{"compound": "KVO3", "space_group": "C2/c, no. 15", "method": "DFT-r2SCAN", "ρ_calc [g/cm³]": 3.06, "decomposition energy ΔEd (compound minus competing phases) [meV/atom]": 125, "cohesive energy (E_coh) [eV/atom]": 5.23, "measured": "KVO3 (orthorhombic, Pbcm): density = 2.9 g/cm³ (directly measured)"}
{"compound": "Cs3Fe4S6", "space_group": "P-1, no. 2", "method": "DFT-r2SCAN", "net spin moment [μB per atom]": 0.00}
{"compound": "Be3B2O6", "space_group": "C2", "method": "DFT-r2SCAN", "bulk modulus K [GPa]": 223}
{"compound": "Mn3Sn2", "space_group": "Pnma", "method": "DFT-r2SCAN", "average volume per atom [Å³/atom]": 18.5}
{"compound": "BeGeF4", "space_group": "P4/n, no. 85", "method": "r2SCAN+rVV10", "ΔEf [eV/atom]": -2.80}
{"compound": "CaCo(TeO3)2", "space_group": "P2_1/c, no. 14", "method": "PBE+U", "average volume per atom [Å³/atom]": 14.1}
{"compound": "SrMnO3", "space_group": "P6_3/mmc, no. 194", "method": "DFT-r2SCAN", "ΔEf [eV/atom]": -2.58}
{"compound": "SrCuN", "space_group": "I4/mmm, no. 139", "method": "DFT-HSE06", "ΔEf [eV/atom]": -0.42}
{"compound": "MgFeF6", "space_group": "P21/c", "method": "r2SCAN+U", "interstitial lithium storage capacity [mAh/g]": 133, "V_avg for Li intercalation [V]": 6.32}
{"compound": "TlBiS2", "space_group": "R-3m", "method": "r2SCAN+rVV10", "ρ_calc [g/cm³]": 7.41, "decomposition energy ΔEd (compound minus competing phases) [meV/atom]": -23, "cohesive energy (E_coh) [eV/atom]": 3.26}
{"compound": "La3O2S2", "space_group": "R-3m, no. 166", "method": "DFT-PBE", "ΔEf [eV/atom]": -2.84}
{"compound": "KTaSe3", "space_group": "Pna2_1, no. 33", "method": "DFT-HSE06", "calculated E_gap [eV]": 0.18}
{"compound": "MnV6O7", "space_group": "P-3m1, no. 164", "method": "r2SCAN+U", "average volume per atom [Å³/atom]": 10.7}
{"compound": "MnRhAs", "space_group": "Pnma, no. 62", "system": "transition: Curie", "method": "PBE force theorem, mean field", "MFA Curie temperature from force-theorem Jij [K]": 717}
{"compound": "NaCo4S4", "space_group": "I4/m", "method": "DFT-r2SCAN", "net spin moment [μB per atom]": 0.00}
{"compound": "LiRhIn", "space_group": "Pmmm", "method": "DFT-r2SCAN", "ρ_calc [g/cm³]": 6.50, "decomposition energy ΔEd (compound minus competing phases) [meV/atom]": 110, "cohesive energy (E_coh) [eV/atom]": 3.46, "density of states at the Fermi energy [per eV per atom]": 0.27}
{"compound": "Pb2Mn3(HPO4)2(PO4)2", "space_group": "P21/c", "method": "DFT-r2SCAN", "ΔEf [eV/atom]": -2.11}
{"compound": "BiSnO2Cl", "space_group": "I4mm, no. 107", "method": "r2SCAN+rVV10", "average volume per atom [Å³/atom]": 18.6}
{"compound": "Li3I2Cl", "space_group": "I-4m2, no. 119", "method": "r2SCAN+rVV10", "ΔEf [eV/atom]": -1.59}
{"compound": "C3H3N3Cl4", "space_group": "C2, no. 5", "method": "DFT-r2SCAN", "average volume per atom [Å³/atom]": 17.2}
{"compound": "ScCu4In", "space_group": "F-43m, no. 216", "method": "DFT-PBE", "ΔEf [eV/atom]": -0.27}
{"compound": "monoclinic MnSb2S4", "space_group": "C2/m", "method": "r2SCAN+rVV10", "maximum local magnetic moment [Bohr magnetons]": 4.31, "μ0M [T]": 0.00, "E(lowest non-FM order) − E(FM) [meV per magnetic atom]": -15}
{"compound": "NaNi2TeO6", "space_group": "C2, no. 5", "method": "r2SCAN+U", "ρ_calc [g/cm³]": 4.67, "decomposition energy ΔEd (compound minus competing phases) [meV/atom]": 31}
{"compound": "NiPtF6", "space_group": "R-3, no. 148", "method": "DFT-PBE", "net spin moment [μB per atom]": 0.25, "measured": "saturation moment per atom = 0.136 μB (LiSbF6 type, 4.2 K, magnetization vs 1/H)"}